{"formula": "thermal ALD Rh on Rh(111), pulse sequence Rh(CH₂CHCH₂)(CO)₂ → O₂ → H₂", "case": "doses: 10 Pa for 2 s then 100 Pa for 10 s then 100 Pa for 10 s, with 5 s purges", "xc": "a mean-field microkinetic model on r2SCAN+rVV10//rev-vdW-DF2 (worse than guessing on published processes)", "remark": "this model missed its lab check; depends on steps whose barriers are unknown; the model has no sink for the precursor's carbon, so any that stays limits growth; the slab's lower magnetic state isn't used; unlimited, CVD-like growth from an endless supply of gas, with solid C favoured", "net number of Rh atoms deposited per unit area per cycle at 300 °C [atoms/nm²]": 10, "net number of Rh atoms deposited per unit area per cycle at 400 °C [atoms/nm²]": 220}
{"formula": "gaseous GaMe3(NHMe2)", "xc": "PBE0-D3(BJ)", "distance from the central Ga to the ligand C atom [angstrom]": 1.987, "distance from the central Ga to the ligand N atom [angstrom]": 2.177, "IAO net atomic charge on the central gallium atom [e]": 0.82, "q(Ga) of the central atom from Bader analysis [e]": 1.37}
{"formula": "free pair of neutral potassium and gold atoms", "case": "lowest electronic state found, spin-unrestricted", "xc": "scalar-relativistic r2SCAN", "S² expectation value at an internuclear distance of 0.3 Å": 2.01, "S² expectation value at an internuclear distance of 0.35 Å": 2.01, "S² expectation value at an internuclear distance of 0.4 Å": 2.01, "S² expectation value at an internuclear distance of 0.45 Å": 2.02, "S² expectation value at an internuclear distance of 0.5 Å": 2.01, "S² expectation value at an internuclear distance of 0.6 Å": 2.00}
{"formula": "the gas-phase oxidative addition Ir(acac)(CO) + H2 → IrH2(acac)(CO)", "case": "acac: acetylacetonate", "xc": "ωB97M-V//ωB97X-D3(BJ)", "remark": "this method missed its lab check on transition metals' reaction enthalpies", "ΔrH(298 K) [kJ mol⁻¹]": -193.2, "reaction Gibbs free energy (T = 100 °C, p = 1 bar) [kJ mol⁻¹]": -149.7, "reaction Gibbs free energy (T = 200 °C, p = 1 bar) [kJ mol⁻¹]": -137.7, "reaction Gibbs free energy (T = 300 °C, p = 1 bar) [kJ mol⁻¹]": -125.6, "reaction Gibbs free energy (T = 400 °C, p = 1 bar) [kJ mol⁻¹]": -113.4}